Simulation summary

We ran r²SCAN+D3(BJ) on VZrHfTe6 [Cm, #8] and found that its electronic density of states near the Fermi level (within about 0.4 eV) is 0.420 states/eV per atom, its spin polarization P close to the Fermi level is 47.66 % and its maximum local spin moment is 1.872 μB.

We ran r²SCAN on a neutral In monovacancy (V_In) in InRuZr6 [R-3, #148] (32-atom supercell) and found that its electronic density of states near the Fermi level (within about 0.4 eV) is 0.951 states/eV per atom.

When a neutral Ta-on-V antisite in TaVW4Mo2 [P-4m2] (32-atom cell) is calculated with r²SCAN+D3(BJ)-ATM, the electronic density of states near the Fermi level (within about 0.4 eV) is 0.422 states/eV per atom.

When Ga2Au5Ge2 [C2/m, #12] is calculated with r²SCAN, the electronic density of states near the Fermi level (within about 0.4 eV) is 0.341 states/eV per atom.